Calculated properties

Calculations on 4H SiC(10-10) on Pmmm KAuO2(011) with r2SCAN+rVV10 yield a W_sep of 2.14 J/m^2, a minimum atom–atom distance between film and substrate of 1.58 Å and an interface dipole (ID) of 1.35 eV.
Calculations on W(110) on top of VC(001) (rock salt structure) with r2SCAN+rVV10 yield a W_sep of 4.37 J/m^2, a work of adhesion (capped at twice the metal surface energy) of 4.37 J/m^2, a wetting angle θ of 83 ° and an interlayer distance at the interface of 1.47 Å.
With r2SCAN+rVV10, we obtain for RuAl(110) on top of YF₃(010) (β-YF3 structure) an interlayer distance at the interface of 2.04 Å.
With r2SCAN+rVV10, we obtain for Ag(001) on top of HfSiO₄(100) (zircon structure) an interlayer distance at the interface of 2.11 Å.
Calculations on a film of SrHg(110) on Al₂TiO₅(010) with r2SCAN+rVV10 (remark: this method failed a lab check: work of separation) yield a W_sep of 1.09 J/m^2.
Calculations on a film of Rh on ZnTe(001) with r²SCAN yield an interfacial energy of 0.93 J/m^2.
Calculations on a film of BiOF(001) on RbAlF₄(001) with r2SCAN+rVV10 yield a W_sep of 0.18 J/m^2, a minimum atom–atom distance between film and substrate of 2.82 Å and an interface dipole (ID) of 0.19 eV.
With r2SCAN+rVV10 with HSE06 band edges, we obtain for a film of Mo₃Ga(100) on CaGe₂O₅(100) (remark: this method failed a lab check: a barrier's change between two metals on one substrate) a barrier height ΦBn of 1.20 eV and a barrier height ΦBp of 3.47 eV.
Calculations on a film of HoTl(110) on Y₂SiO₅(20-1) with r2SCAN+rVV10 yield a minimum atom–atom distance between film and substrate of 2.17 Å and an interface dipole (ID) of 1.59 eV.
With HSE06+SOC, we obtain for the junction between In₀.₆₂₅Ga₀.₃₇₅As₀.₆₈₇₅P₀.₃₁₂₅ and In₀.₇₅Ga₀.₂₅As₀.₈₁₂₅P₀.₁₈₇₅ grown on InP(001) a barrier height for electrons going from the first layer to the second layer of -0.109 eV, a barrier height for holes going from the first layer to the second layer of -0.071 eV, a computed energy gap of the first layer of 0.810 eV and a computed energy gap of the second layer of 0.630 eV.
With r²SCAN, we obtain for a film of MoSi₂ on H-terminated diamond(110) an interfacial energy of 1.41 J/m^2.
Calculations on a film of VCoSi on 3C-SiC(110) with r2SCAN with HSE06 band edges (remark: this method failed its lab check) yield a barrier height ΦBn of 0.38 eV and a barrier height ΦBp of 1.84 eV.
Calculations on a film of cubic C(100) on ZnAs₂(100) with r2SCAN+rVV10 yield a W_sep of 1.04 J/m^2, a minimum atom–atom distance between film and substrate of 1.99 Å and an interface dipole (ID) of 0.97 eV.
Calculations on Pnma Ca2Sn(100) on P2/c NiWO4(010) with r2SCAN+rVV10 yield a W_sep of 1.38 J/m^2, a minimum atom–atom distance between film and substrate of 2.27 Å and an interface dipole (ID) of -1.72 eV.
Calculations on a film of MgAl₂Se₄(0001) on CdBr₂(0001) [4H polytype] with r2SCAN+rVV10 yield a W_sep of 0.22 J/m^2, a minimum atom–atom distance between film and substrate of 3.93 Å and an interface dipole (ID) of 0.08 eV.
With r2SCAN+rVV10, we obtain for a film of ThNi₂(10-10) on Ca₃SnO(110) a minimum atom–atom distance between film and substrate of 2.05 Å and an interface dipole (ID) of 2.73 eV.
Calculations on a film of NdN(100) on PbSe(110) with r2SCAN+rVV10 yield a W_sep of 0.73 J/m^2, a minimum atom–atom distance between film and substrate of 2.39 Å and an interface dipole (ID) of -1.13 eV.
With HSE06+SOC, we obtain for the junction between AlN and Al₀.₅Ga₀.₅N grown on AlN(10−10) a barrier height for electrons going from the first layer to the second layer of -0.707 eV, a computed energy gap of the first layer of 5.635 eV and a computed energy gap of the second layer of 4.470 eV.
Calculations on a film of NbRuSb(110) on La₂Hf₂O₇(110) with r2SCAN+rVV10 yield a W_sep of 1.08 J/m^2, a minimum atom–atom distance between film and substrate of 1.95 Å and an interface dipole (ID) of 1.36 eV.
Calculations on phosphorus replacing silicon at the interface between TiN(111) and Si(111) (1.95×10¹⁴ per cm²) with r²SCAN (remark: an idealized interface; this method failed its lab check) yield an electron barrier change due to interface doping, ΦBn(doped) − ΦBn(clean) of -0.05 eV.
Calculations on t-ZrO₂(001) on top of ZnF₂(100) with r2SCAN+rVV10 with HSE06 band edges yield a barrier height for holes going from the film to the substrate of 1.51 eV and a barrier height for electrons going from the substrate to the film of 1.05 eV.
With r2SCAN with HSE06 band edges, we obtain for a film of Ti₂N on GaN(0001) (remark: this method failed its lab check) a barrier height ΦBn of 1.17 eV and a barrier height ΦBp of 1.98 eV.
Calculations on a film of Ta₆S(001) on MgF₂(101) with r2SCAN+rVV10 yield a minimum atom–atom distance between film and substrate of 2.07 Å and an interface dipole (ID) of 0.33 eV.
With r2SCAN+rVV10, we obtain for Pt(001) on top of Ta₂O₅(111) (B-type pentoxide structure) an interlayer distance at the interface of 1.81 Å.